First-principles data

monoclinic Ba20 Ca20 Mg19 P38 Si3 (Cm, monoclinic), no spin / LAK / mean atomic volume: 26.9 Å^3/atom